Computed values

When the reaction Ge-O-H* + SiH3(NiPr2) → Ge-O-SiH3* + HNiPr2 (next cycle's ligand exchange; following O-H* + GeCl4 → O-GeCl3* + HCl and then O-GeCl3* + H2O → O-GeCl2(OH)* + HCl and then O-GeCl2(OH)* + H2O → O-GeCl(OH)2* + HCl and then O-GeCl(OH)2* + H2O → O-Ge(OH)3* + HCl; the grafted Ge is bonded to one O of the surface) on (101)-oriented alpha-cristobalite SiO₂ with a silanol number of 4.9 OH/nm2 (all single silanols) (simulation box cross-sectional area: 1.63 nm2) is calculated with HSE06-D3(BJ)//r²SCAN+rVV10 (remark: not checked against measurements), the energy of adsorption of the unreacted species (exothermic taken as negative) is -0.92 eV, the ΔE_rxn (separated reactants → separated products) is -0.50 eV, the energy of the separated products relative to the separated reactants for the best site identified is -0.73 eV, the pre-desorption reaction energy E_rxn (vs. separated reactants) is -1.18 eV and the desorption energy of the gas-phase product is 0.67 eV.